Simulation summary

Task: estimate the DFT-r2SCAN result for a Zn atom (bonded to 4 O at 1.91 to 2.30 Å) in amorphous In-Zn-O with In:Zn = 1:1 (pristine, quenched model 5) (remark: such values missed their lab check; a learned potential made the glass).
Answer: ⁶⁷Zn C_Q 36.4 MHz and asymmetry parameter η of the electric field gradient tensor 0.27

Task: estimate the HSE06 on r²SCAN geometries result for a Zn atom (bonded to 5 O at 1.95 to 2.33 Å) in amorphous In-Zn oxide (In:Zn = 1:5) (defect-free, quenched sample 6) (remark: such values missed their lab check; a learned potential made the glass).
Answer: ⁶⁷Zn C_Q -16.4 MHz

Task: estimate the LAK on r²SCAN geometries result for a Zn atom (bonded to 4 O; 3.84 Å from the defect) at an O vacancy holding one H (charge +1; as H on metal; the missing O was bonded to 2 Ga and 1 Zn; nearest metals Ga at 1.8 Å, Zn at 2.1 Å, Ga at 2.7 Å, Ga at 3.6 Å and Ga at 3.6 Å) in amorphous Ga-Zn-O with Ga:Zn = 2:1 (remark: such values missed their lab check; a learned potential made the glass).
Answer: ⁶⁷Zn C_Q 28.2 MHz

Task: estimate the LAK on r²SCAN geometries result for a Zn atom (bonded to 4 O; 3.52 Å from the defect) at an O vacancy holding two H (charge 0; as two H on metals; the missing O was bonded to 1 In, 1 Ga and 2 Zn; nearest metals In at 2.1 Å, Zn at 2.1 Å, Zn at 2.1 Å, Ga at 2.5 Å and Zn at 3.4 Å) in amorphous indium gallium zinc oxide with an atomic ratio of In:Ga:Zn = 1:1:2 (remark: such values missed their lab check; a learned potential made the glass; the sign means little, as η is near 1).
Answer: ⁶⁷Zn C_Q -18.8 MHz

Task: estimate the DFT-r2SCAN result for a Zn atom (bonded to 4 O; 3.49 Å from the defect) at an O vacancy holding one H (charge +1; as H on metal; the missing O was bonded to 1 Ga and 2 Zn; nearest metals Zn at 1.8 Å, Ga at 1.8 Å, Ga at 2.8 Å, Zn at 2.9 Å and Zn at 3.4 Å) in amorphous In-Ga-Zn oxide (In:Ga:Zn = 1:3:6) (remark: such values missed their lab check; a learned potential made the glass).
Answer: ⁶⁷Zn C_Q 24.4 MHz and asymmetry parameter η of the electric field gradient tensor 0.59

Task: estimate the DFT-r2SCAN result for a Zn atom (bonded to 4 O at 1.89 to 2.01 Å) in amorphous InGaZnO₄ quenched at 3 K/ps (pristine, quenched model 6) (remark: such values missed their lab check; a learned potential made the glass; the sign means little, as η is near 1).
Answer: ⁶⁷Zn C_Q 16.9 MHz and asymmetry parameter η of the electric field gradient tensor 0.92

Task: estimate the LAK on r²SCAN geometries result for a Zn atom (with a share of the trapped electrons; neighbours O at 1.94, 2.02 and 2.04 Å; nearest metal Zn at 2.69 Å; 1.44 Å from the defect) at an O vacancy with one H 3.0 Å away (charge -1; as H on metal; the missing O was bonded to 1 In and 3 Zn; the metals nearest to the vacant site are Zn at 1.4 Å, Zn at 1.5 Å, In at 2.1 Å, Zn at 2.5 Å and Zn at 3.2 Å) in amorphous In-Zn-O with In:Zn = 1:3 (remark: such values missed their lab check; a learned potential made the glass; it may ionize in a larger cell; metals trap two of the electrons, and in HSE06 such forms are almost never as stable as charge +1).
Answer: ⁶⁷Zn C_Q -11.7 MHz and asymmetry parameter η of the electric field gradient tensor 0.10

Task: estimate the LAK on r²SCAN geometries result for a Zn atom (bonded to 4 O; to 5 O without the defect; 2.65 Å from the defect) at interstitial H (charge -1; as a hydroxyl; nearest metals Zn at 2.3 Å, In at 2.5 Å, Zn at 2.6 Å, In at 2.8 Å and In at 2.8 Å) in amorphous indium gallium zinc oxide with an atomic ratio of In:Ga:Zn = 2:1:3 (remark: such values missed their lab check; a learned potential made the glass; it may ionize in a larger cell; metals trap two of the electrons, and in HSE06 such forms are almost never as stable as charge +1).
Answer: ⁶⁷Zn C_Q 35.3 MHz

Q: What does HSE06 on r²SCAN geometries give for a Zn atom (bonded to 4 O; to 5 O without the defect; 3.17 Å from the defect) at interstitial H (charge -1; as H on metal; nearest metals Zn at 1.8 Å, In at 1.9 Å, In at 2.3 Å, Zn at 2.8 Å and Zn at 3.2 Å) in amorphous In-Zn-O with In:Zn = 1:2 (remark: such values missed their lab check; a learned potential made the glass; usually not the lowest form at this charge; includes a lasting rearrangement of the glass; the sign means little, as η is near 1)?
A: The ⁶⁷Zn C_Q is -26.9 MHz.

Task: estimate the HSE06 on r²SCAN geometries result for a Zn atom (bonded to 4 O; 3.83 Å from the defect) at an O vacancy (charge 0; the missing O was bonded to 2 Ga and 2 Zn; nearest metals Ga at 1.5 Å, Zn at 1.5 Å, Ga at 1.9 Å, Zn at 2.9 Å and Ga at 3.5 Å) in amorphous Ga-Zn oxide (Ga:Zn = 1:2) (remark: such values missed their lab check; a learned potential made the glass).
Answer: ⁶⁷Zn C_Q 17.2 MHz

Task: estimate the DFT-r2SCAN result for a Zn atom (bonded to 4 O at 1.91 to 2.14 Å) in amorphous indium gallium zinc oxide with an atomic ratio of In:Ga:Zn = 1:1:4 (pristine, quenched model 6) (remark: such values missed their lab check; a learned potential made the glass).
Answer: ⁶⁷Zn C_Q -21.7 MHz and asymmetry parameter η of the electric field gradient tensor 0.72

Task: estimate the HSE06 on r²SCAN geometries result for a Zn atom (bonded to 5 O; 3.50 Å from the defect) at an O vacancy with one H 2.4 Å away (charge -1; as H on metal; the missing O was bonded to 4 Zn; the metals nearest to the vacant site are Zn at 1.6 Å, Zn at 1.6 Å, Zn at 1.8 Å, Zn at 2.3 Å and Zn at 3.2 Å) in amorphous Ga-Zn-O with Ga:Zn = 1:5 (remark: such values missed their lab check; a learned potential made the glass; the structure isn't a minimum in HSE06; it may ionize in a larger cell; metals trap two of the electrons, and in HSE06 such forms are almost never as stable as charge +1).
Answer: ⁶⁷Zn C_Q 6.7 MHz